{"compound": "ordered PbSe0.5Te0.5", "space_group": "#99", "system": "(110) surface, 9.5 Å thick", "method": "DFT (LDA)", "remark": "doubtful: it includes the strain energy of another functional's geometry", "surface energy [J/m2]": 0.30}